Within DFT (r2SCAN), NbZr<sub>2</sub>C [#63] ((010) biaxial strain, ε = +2%) is found to have a frequency of the lowest Γ-point optical mode (negative values denote imaginary frequencies) of 38.63 1/cm.
Ti3Ge [Pm-3n] was studied in hybrid DFT (HSE06) (remark: without LO-TO splitting), where its highest-frequency Γ mode without LO–TO splitting equals 377 1/cm.
Within PET-MAD-S 1.6 (machine-learned potential), Sc<sub>3</sub>ZnIn<sub>2</sub> [#123] is found to have an average volume per atom of 21.1 Å³ per atom.
Within r²SCAN+rVV10, TaTi<sub>2</sub>MoCo<sub>2</sub> [#42] is found to have a mean density of states in a window of roughly ±0.2 eV centred on E<sub>F</sub> of 1.002 states/eV per atom.
Within r²SCAN+SOC, Sc<sub>3</sub>N<sub>2</sub> [#166] is found to have a mean density of states in a window of roughly ±0.2 eV centred on E<sub>F</sub> of 0.570 states/eV per atom.
Na2YScSeS3 [Pm] was studied in r²SCAN+D3(BJ), where its directional harmonic mean hole mass ⟨1/m<sub>h</sub>*⟩⁻¹ equals 0.537 m_0.
Within HISS, YCd<sub>2</sub>BiO<sub>6</sub> [#146] is found to have a calculated band gap E<sub>g</sub> of 3.73 eV.
Hf<sub>2</sub>Sn<sub>2</sub>O [#123] was studied in LAK, where its calculated band gap E<sub>g</sub> equals 0.00 eV.
Within DFT (r2SCAN), Au<sub>2</sub>Pd<sub>2</sub>In [#12] is found to have an average nearest-neighbor distance at the 12-coordinate Pd site of 2.881 Å.
BaMn<sub>2</sub>Sb<sub>2</sub>O [#123] was studied in DFT (PBEsol), where its density equals 6.605 g/cm^3, its mean nearest-neighbor separation equals 2.500 Å, its unit-cell edge length a equals 3.964 Å, its c-axis lattice parameter equals 8.109 Å and its average nearest-neighbor distance at the 4-coordinate Sb site equals 2.768 Å.
ordered Cd<sub>0.8</sub>Hg<sub>0.2</sub>S<sub>0.6</sub>Te<sub>0.4</sub> [#160] (shear strain of +4.5% between the [11-20] and [1-100] directions) was studied in DFT (r2SCAN), where its mean nearest-neighbor separation equals 2.625 Å, its shortest S nearest-neighbour distance equals 2.532 Å and its maximum first-shell S–neighbour separation r<sub>max</sub> equals 2.625 Å.
Within PBEsol+DMFT, TlCdRhBr<sub>6</sub> [#149] is found to have a largest local d moment surviving at long times in the paramagnet of 0.000 Bohr magnetons and a maximum instantaneous local moment of a d shell of 1.127 Bohr magnetons.
Within r²SCAN+SOC, K<sub>2</sub>AgYI<sub>6</sub> [#146] is found to have an electron effective mass m* of 0.65 m_0.
Sr2AgAl [Amm2] was studied in hybrid DFT (HSE06), where its formation energy equals -0.19 eV per atom.
LaAu<sub>2</sub>Al [#166] was studied in PET-OMat-S (machine-learned potential) (remark: doubtful: it relaxed to a cell whose proportions differ from the given one's by over 8%), where its average volume per atom equals 22.8 Å³ per atom.
Ti<sub>2</sub>VCN<sub>2</sub> [#8] was studied in DFT (r2SCAN), where its mean density of states in a window of roughly ±0.2 eV centred on E<sub>F</sub> equals 0.482 states/eV per atom, its spin polarization near the Fermi level equals 19.69 % and its highest spin moment of any atom equals 0.674 Bohr magnetons.
Within DFT-LDA, NiPd5 [Cmmm] is found to have a mean density of states in a window of roughly ±0.2 eV centred on E<sub>F</sub> of 1.923 states/eV per atom, a spin polarization near the Fermi level of -42.59 % and a highest spin moment of any atom of 0.842 Bohr magnetons.
Within hybrid DFT (HSE06), BaSn3Pd [I4mm] is found to have an average volume per atom of 27.1 Å³ per atom.
ordered Cd<sub>0.6</sub>Hg<sub>0.4</sub>Se [#119] (under uniaxial strain of -1% in the [100] direction) was studied in DFT (r2SCAN), where its calculated smallest direct gap equals 0.240 eV.
CaCdF<sub>4</sub> [#123] was studied in hybrid DFT (HSE06), where its calculated band gap E<sub>g</sub> equals 6.32 eV.
Within DFT (PBEsol), HfZr<sub>2</sub>SiO<sub>8</sub> [#111] is found to have a static dielectric constant κ of 19.8.
Within PET-OMAD-S (machine-learned potential), YAu<sub>5</sub> [#123] is found to have an average volume per atom of 18.6 Å³ per atom.
Within AM05, LiYTe<sub>2</sub> [#156] is found to have a calculated smallest direct gap of 2.112 eV.
Within rVV10, BiSb3S4Te2 [Cm] is found to have a formation energy of -0.33 eV per atom.